{"formula": "monoclinic HfO2", "case": "Al–Cu defect pair (Al_Hf–Cu_i), charge -2, atom: Cu with 3 O at 1.93 to 2.51 Å, 1 Al at 2.56 Å and 3 Hf at 2.56 to 2.75 Å, part of the defect", "xc": "r2SCAN ΔSCF", "remark": "such values missed their lab check, which had only other elements", "Cu 2p core-level binding energy shift relative to substitutional Cu on the Hf site in charge state -3 [eV]": 1.88, "initial-state term of ΔE_B(Cu 2p) (reference: Cu on the Hf site, defect charge -3) [eV]": 2.57, "Cu 2p XPS shift due to final-state effects (referenced to copper substituting for hafnium in the -3 charge state) [eV]": -0.69}